First-principles data

GGA-PBE gives InTaO2 [R-3m] (under an applied pressure of 15 GPa) (remark: doubtful) an average Fermi velocity of 6.886 10⁵ m/s.
GGA-PBE gives BaCaTi2O6 [P4mm] (+1% uniaxial strain along [110]) (remark: doubtful) an effective mass of electrons of 0.70 m0.
GFN1-xTB (tight binding) predicts that ordered Ga0.5Al0.5P [P-4m2] has a C44 of 46.06 GPa.
LDA gives LaAgGa3 [I-4m2] a density of 7.873 g/cm^3, a mean nearest-neighbour (NN) spacing of 2.652 Å, a lattice parameter a of 4.253 Å, a lattice parameter c of 10.63 Å and an average distance from the Ag site to its 4 nearest neighbors of 2.567 Å.